With HSE06-D3(BJ)//r2SCAN+rVV10, we obtain for the reaction GaH(g) → GaH* (adsorption of a growth species) on H-covered GaN(000-1) (H on three top atoms in four, 1.05 nm² cell) (remark: not checked against measurements) an adsorption energy E_ads (negative if bound) of -1.64 eV.
Calculations on the reaction GaCH3(g) → GaCH3* (adsorption of a growth species) on H-covered InN(000-1) (H on three top atoms in four, 1.30 nm² cell) with RPBE//r2SCAN+rVV10 (remark: not checked against measurements) yield an adsorption energy E_ads (negative if bound) of -0.73 eV.
With HSE06-D3(BJ) on r2SCAN+rVV10 geometries, we obtain for a single Ar atom on suspended graphene containing a double vacancy (remark: r2SCAN+rVV10 missed its lab check on the few such cases measured) an energy of physisorption (negative if energetically favourable) of -0.101 eV.
With BEEF-vdW on rescaled rev-vdW-DF2 geometries, we obtain for an adatom of carbon on the ScSi(010) surface terminated by scandium atoms (axes c < a < b, 1.7 C atoms/nm², most stable site) (remark: the same calculation in rev-vdW-DF2 missed its lab check on pure metals) an E_ads = E(slab + C) − E(slab) − [E(CH₄, gas) − 2 E(H₂, gas)] of 2.62 eV.
With rev-vdW-DF2, we obtain for an adatom of oxygen on the TiSi(210) surface terminated by a mixed silicon–titanium layer (axes b < c < a, 1.0 O atoms/nm², most stable site) (remark: this method missed its lab check on pure metals) an adsorption energy of O relative to H₂O(g) − H₂(g) (negative = exothermic) of -1.67 eV.
Calculations on one Ne atom on free-standing monolayer 1H-MoS2 with a vacancy of one Mo and three of its S neighbours (cut from the upper face) with RPBE-D3(0) on r2SCAN+rVV10 geometries (remark: r2SCAN+rVV10 missed its lab check on the few such cases measured; the defect has reconstructed, with an atom moved to another site) yield an upper-side physisorption binding energy, negative if binding is favourable of -0.048 eV and an adsorption energy (in its physisorption well on the way out below, negative if bound) of -0.047 eV.
Calculations on atomic F on the Ti(0001) surface (1.9 F atoms/nm², most stable site) with rev-vdW-DF2 (remark: this method missed its lab check on pure metals; magnetic, but relaxed without spin) yield a ΔE_ads(F) referenced to HF(g) − ½ H₂(g), exothermic negative of -2.92 eV.
With RPBE on rescaled rev-vdW-DF2 geometries, we obtain for atomic Si on the N-terminated ε-TaN(10-11) surface (1.2 Si atoms/nm², most stable site) (remark: the same calculation in rev-vdW-DF2 missed its lab check on pure metals) an adsorption energy of Si w.r.t. the bulk Si chemical potential, negative if exothermic of -0.28 eV.
With rev-vdW-DF2, we obtain for an adatom of phosphorus on the Ti₅Si₃(0001) surface terminated by a mixed silicon–titanium layer (2.1 P atoms/nm², most stable site) (remark: this method missed its lab check on pure metals) an energy change on dissociating gaseous PH₃ into one P adatom and 3/2 H₂(g) (negative if energy is released) of -2.06 eV.
Calculations on surface-bound atomic boron on copper (100) (1.7 B atoms/nm², most stable site) with BEEF-vdW on rescaled rev-vdW-DF2 geometries (remark: the same calculation in rev-vdW-DF2 missed its lab check on pure metals) yield an energy change on dissociating gaseous BH₃ into one B adatom and 3/2 H₂(g) (negative if energy is released) of 0.24 eV.
With r2SCAN+rVV10, we obtain for the reaction P2(g) → P2* (adsorption of a growth species) on clean InAs(111)B-2×2 (1.92 nm² cell) (remark: not checked against measurements; a bond of the slab itself opens) an adsorption energy E_ads (negative if bound) of -0.73 eV.